Computed values

GFN1-xTB (tight binding) run on Si3Ge5 (Amm2) (remark: without LO-TO splitting) finished: highest Γ-point phonon frequency = 403 cm^-1
EAM (force field) run on Mo5Ta3 (C2) (remark: without LO-TO splitting) finished: highest Γ-point phonon frequency = 253 cm^-1
PBEsol run on O6PbSrTe (P312), +1.5% shear, axes [0001] and [11-20] (remark: without LO-TO splitting) finished: highest Γ-point phonon frequency = 651 cm^-1
HSE06 run on ordered Al0.5Ga0.5F3 (R-3) (remark: without LO-TO splitting) finished: highest Γ-point phonon frequency = 694 cm^-1